Crystal & System & Method & Remark & log10 of the equilibrium fractional coverage by the intact molecule at 400 °C, ignoring reactions \\
\hline
amorphous SiO$_{2}$ with 4.1×10¹⁴ OH/cm² & MoCl5 adsorbed on a full inhibitor layer of trimethoxy(propyl)silane (bound by Si(nPr)(OMe)3 + H* → SiC5H13O2* + CH4O; 2.8 per nm²), 1.45 nm² cell, gas at 10 Pa & transition-state theory on optB88-vdW//r²SCAN+rVV10 & not checked against measurements; one patch of a glass that a learned potential made; the slab has a lower form; with estimated vibrations & -8.5 \\